Calculated properties

bare, unpassivated (001) surface of the C54 polymorph of TiSi2, Br atom (bonded to Ti, and to Ti of the surface; Br-Ti 2.87 Å, Br-surface Ti 2.71 Å; one of 2 alike) of intact adsorbed TiBr4, adsorbate coverage of 0.64 per nm² by r2SCAN on r2SCAN+rVV10 geometries (remark: the thin slab distorts; the surface is metastable, as it has a lower form; partly dissociated, with a bond stretched by over 18%) → Q_Bader of Br (ground state) -0.64 e, Bader charge on Br in the core-hole state, including the charge of the hole -0.03 e, Bader electrons gained by the adsorbate upon core-hole creation (overestimates the charge transfer) 0.53
RhSi in Pnma, Br migration by the interstitial mechanism, at rest Br takes a site of Si and pushes that atom out, at the highest saddle for diffusion along [010], Br next to 2 Rh and 3 Si, host Si displaced off the lattice sites by DFT-r2SCAN → Bader charge on Br -0.35 e, volume of the Br atom's Bader basin 17.2 Å3
CoSi in P213, Br trapped at a vacancy of Si, Br next to 7 Co and 6 Si by DFT-r2SCAN → Bader charge on Br -0.34 e, volume of the Br atom's Bader basin 14.2 Å3